O vacancy with added N near the interface of amorphous Al2O3 on SnO(001), in the amorphous Al2O3, 1.1 Å away from interface 1; HISS (remark: one site in one model; shallow levels aren't counted); stable charge state q for E_F anywhere in the SnO band gap: -1 e